Calculated properties

NaLi3H4Se4 (No. 3) was studied in PBEsol (remark: doubtful: the cell and its end members may not have kept one structure), where its formation energy referenced to the Ama2 phases of LiHSe and NaHSe equals 7.291 meV/atom.